DFT results

Task: estimate the r²SCAN result for hexagonal Mo3Hf3As2P (P-62m).
Answer: shear modulus of elasticity 116 GPa, Young's modulus of elasticity 291 GPa, Poisson coefficient 0.26, calculated density 11.3 g/cm3, bulk modulus 201 GPa and universal elastic anisotropy index 0.08

Task: estimate the r²SCAN result for tetragonal Sc-Ru-Pd compound Sc4RuPd3 (P4/mmm).
Answer: hyperbolic bandwidth 0.00 eV and mean interband ε″ (800–2500 nm) 27

Q: What does r²SCAN give for orthorhombic Y-Mg-In compound Y3MgIn (Cmcm)?
A: The average Bader volume per Y atom is 23.3 Å^3, the average Bader volume per Mg atom is 24.4 Å^3 and the average Bader volume per In atom is 44.3 Å^3.

Task: estimate the r²SCAN result for TiPd3 (P63/mmc).
Answer: imaginary part of the interband dielectric function at 0.5 eV 14, imaginary part of the interband dielectric function at 0.75 eV 17, imaginary part of the interband dielectric function at 1 eV 40, imaginary part of the interband dielectric function at 1.25 eV 35, imaginary part of the interband dielectric function at 1.5 eV 47 and imaginary part of the interband dielectric function at 2 eV 38